DFT results

r2SCAN+rVV10 predicts that the (10-12) surface of La5Ge3N (P63/mcm) has a surface formation energy of 1.04 J m-2.
DFT-r2SCAN predicts that the (001) surface of Pt5CdSi (P4/mmm) has a surface formation energy of 1.60 J m-2.
DFT-r2SCAN predicts that tetragonal V5Si3 (211) has a surface formation energy of 2.70 J m-2.
DFT-r2SCAN gives the (211) surface of Ba12PtAu6 (Im-3) (remark: perhaps lowered by a distortion) a surface formation energy of 0.30 J m-2.
DFT-r2SCAN gives Ag2PtY3 (11-20) (P-3m1, no. 164) a surface formation energy of 1.07 J m-2.
DFT-r2SCAN predicts that RuMn3Y2Ge4 (001) (P-4m2, no. 115) has a surface formation energy of 1.53 J m-2.
r2SCAN+rVV10 predicts that the (100) surface of Pd4Cu3Sb (Pmma) has a surface formation energy of 1.54 J m-2.
DFT-r2SCAN predicts that SnGa2MgN4 (210) (Pmn21, no. 31) has a surface formation energy of 1.72 J m-2.
DFT-r2SCAN gives Cr2MgSe4 (100) (Fd-3m, no. 227) (remark: may be polar) a surface formation energy of 0.73 J m-2.
r2SCAN+rVV10 predicts that Cd4CaTe5 (11-22) (P3m1, no. 156) (remark: perhaps lowered by a distortion) has a surface formation energy of 0.40 J m-2.
DFT-r2SCAN gives ScBiS2 (100) (P21/m, no. 11) a surface formation energy of 0.39 J m-2.
r2SCAN+U predicts that the (10-14) surface of MnZrO3 (R3c) (remark: may be polar) has a surface formation energy of 1.57 J m-2.
DFT-r2SCAN predicts that the (211) surface of Ta3Nb13 (Amm2) has a surface formation energy of 2.45 J m-2.
DFT-r2SCAN gives CrAs (20-23) (P63/mmc, no. 194) a surface formation energy of 1.34 J m-2.
DFT-r2SCAN gives MgLi2F4 (210) (P4122, no. 91) a surface formation energy of 0.71 J m-2.
r2SCAN+rVV10 gives the (211) surface of Zn2SnSiP4 (I-4) a surface formation energy of 1.09 J m-2.
r2SCAN+rVV10 gives the (110) surface of KCd4Ga5S12 (P1) a surface formation energy of 0.62 J m-2.
DFT-r2SCAN predicts that In8Bi8CaSr7Ba8O48 (101) (P1, no. 1) has a surface formation energy of 1.16 J m-2.
DFT-r2SCAN gives V2Ti3Si3 (10-10) (P63/mcm, no. 193) a surface formation energy of 2.52 J m-2.
DFT-r2SCAN gives SnGe2O6 (11-1) (C2/c, no. 15) a surface formation energy of 0.91 J m-2.
DFT-r2SCAN gives the (001) surface of LaY3Sc4O12 (Pm) a surface formation energy of 1.38 J m-2.
DFT-r2SCAN gives ReWV2 (311) (Fm-3m, no. 225) a surface formation energy of 3.74 J m-2.
r2SCAN+rVV10 predicts that Sc5Li3Te8 (12-32) (R-3m, no. 166) has a surface formation energy of 0.67 J m-2.
r2SCAN+rVV10 gives Sn6ScTe8 (0001) (R-3, no. 148) a surface formation energy of 0.18 J m-2.